DFT results

formula; system; functional; remark; harmonic O-H stretch wavenumber [cm-1]; O-H bond length [Å]; Bader charge of H [e]
H_i defect in amorphous In-Mg oxide, cation ratio In:Mg = 5:1; q = -1, hydroxyl site: O coordinated by In (2.25 Å), In (2.28 Å), In (2.30 Å), next O 1.91 Å away from H; r²SCAN; "a learned potential made the glass; this method's wavenumbers just missed their lab check"; 3278; 0.988; 0.58
interstitial H in amorphous In-Si oxide (In:Si = 14:1); charge +1, as a hydroxyl whose O is bonded to In at 2.23 Å, In at 2.25 Å, In at 2.29 Å, with the next O 2.11 Å from H; r²SCAN; "a learned potential made the glass; this method's wavenumbers just missed their lab check"; 3568; 0.975; 0.58
interstitial H in amorphous In-Mg-Zn-O with an In:Mg:Zn atomic ratio of 3:1:2; +1 charge state, OH with O bonded to Mg×2 (1.99/2.06 Å) and In (2.22 Å), d(H···O) = 1.61 Å to the next O; r²SCAN; "a learned potential made the glass; this method's wavenumbers just missed their lab check"; 2856; 1.009; 0.61
H_i defect in amorphous In-Sn oxide, cation ratio In:Sn = 9:1; q = -1, hydroxyl site: O coordinated by In (2.25 Å), In (2.30 Å), In (2.30 Å), next O 2.14 Å away from H; r²SCAN; "a learned potential made the glass; this method's wavenumbers just missed their lab check"; 3598; 0.970; 0.53
interstitial H in amorphous Sn-Zn oxide (Sn:Zn = 1:2); charge +1, as a hydroxyl whose O is bonded to Zn at 2.02 Å, Zn at 2.03 Å, Zn at 2.07 Å, with the next O 1.79 Å from H; r²SCAN; "a learned potential made the glass; this method's wavenumbers just missed their lab check"; 3276; 0.989; 0.61
interstitial H in amorphous In-Si-Zn-O with an In:Si:Zn atomic ratio of 3:1:2; q = +1, hydroxyl, d(O–Zn) = 1.95, 2.18 Å, d(O–In) = 2.17 Å, d(H···O) = 1.76 Å to the next O; r²SCAN; "a learned potential made the glass; this method's wavenumbers just missed their lab check"; 3397; 0.982; 0.62
interstitial H in amorphous In-Al-Zn oxide (In:Al:Zn = 3:1:2); charge +1, as a hydroxyl whose O is bonded to In at 2.17 Å, In at 2.19 Å, In at 2.53 Å, with the next O 1.67 Å from H; r²SCAN; "a learned potential made the glass; this method's wavenumbers just missed their lab check"; 3163; 0.993; 0.60
H_i defect in amorphous In-Sc oxide, cation ratio In:Sc = 5:1; +1 charge state, OH with O bonded to Sc×2 (2.14/2.20 Å) and In (2.32 Å), d(H···O) = 1.61 Å to the next O; r²SCAN; "a learned potential made the glass; this method's wavenumbers just missed their lab check"; 2804; 1.011; 0.61
interstitial H in amorphous In-Sn-Zn-O with an In:Sn:Zn atomic ratio of 4:1:1; charge state q = -1, hydroxyl with r(O–In) = 2.12, 2.22 Å and r(H···O) = 1.55 Å to the next O; r²SCAN; "a learned potential made the glass; this method's wavenumbers just missed their lab check"; 3144; 0.990; 0.61
H_i defect in amorphous In-Ge oxide, cation ratio In:Ge = 5:1; q = -1, hydroxyl site: O coordinated by In (2.23 Å), In (2.34 Å), In (2.35 Å), next O 2.4 Å away from H; r²SCAN; "a learned potential made the glass; this method's wavenumbers just missed their lab check"; 3644; 0.972; 0.60
H_i defect in amorphous In-Ti oxide, cation ratio In:Ti = 5:1; q = -1, hydroxyl, d(O–In) = 2.17, 2.23 Å, d(O–Ti) = 2.19 Å, d(H···O) = 2.03 Å to the next O; r²SCAN; "a learned potential made the glass; this method's wavenumbers just missed their lab check"; 3647; 0.971; 0.60